r²SCANh predicts that HfO9V3 [Cc] (remark: the magnetic order is undecided) has a net magnetization of 0.08 Bohr magnetons per atom.